Calculations on C17H17N3O (P21) with r2SCAN+SOC yield a valence-band spin splitting of 0.00 meV and a spin splitting of the conduction band of 0.00 meV. With r2SCAN+SOC, we obtain for CsK3Na2Sb2 (P3m1, #156) a valence-band spin splitting of 0.00 meV, a spin splitting of the conduction band of 0.00 meV and a spin-splitting coefficient α for conduction electrons of 0.06 eV Å. Calculations on C2H10BGa (P212121, #19) with r2SCAN+SOC yield a valence-band spin splitting of 0.00 meV and a spin splitting of the conduction band of 15 meV. With r2SCAN+SOC, we obtain for SrAu2S4 (I41/a) a valence-band spin splitting of 0.00 meV, a valence-band linear Rashba/Dresselhaus spin-splitting coefficient of 0.00 eV Å, a spin splitting of the conduction band of 0.00 meV and a spin-splitting coefficient α for conduction electrons of 0.00 eV Å.